1. amorphous InGaZnO₄ quenched at 270 K/ps, O atom (bonded to 1 In, 1 Ga and 2 Zn; 2.49 Å from the defect) at interstitial H (charge +1; as a hydroxyl; nearest metals Ga at 2.4 Å, Zn at 2.4 Å, Zn at 2.6 Å, Zn at 2.9 Å and Zn at 3.2 Å): r2SCAN meta-GGA (remark: such values missed their lab check; a learned potential made the glass) quadrupole coupling C_Q of ¹⁷O 2.54 MHz, field-gradient asymmetry η 0.42